Computed values

BiO(HCO$_{3}$) (C2/m, No. 12) by r²SCAN+rVV10 → cell volume per atom 11 Å^3/atom